AlBN₂ (space group P3m1), at 4 gigapascals by PET-OMat-S (machine-learned potential) -> V/N 8 Å^3/atom
WMo (space group Ama2), (010) biaxial strain, ε = +1.2% by GGA-PBE -> V/N 16 Å^3/atom
CdPb3STe3 (space group Pmm2) by GGA-PBE -> V/N 42 Å^3/atom
Hf₂TiSe₆ (space group Immm) by GGA-PBE -> V/N 23 Å^3/atom
HfZr₂TiSe₈ (space group P4̄m2) by r²SCAN -> V/N 23 Å^3/atom
Cs₂FBr (space group R3̄m) by r²SCAN -> V/N 36 Å^3/atom
BaSrPdO₃ (space group Imm2), at 12 gigapascals by MACE-MPA-0 (machine-learned potential) -> V/N 15 Å^3/atom
Ba₄Se₃O (space group Pm3̄m) by GGA-PBEsol -> V/N 33 Å^3/atom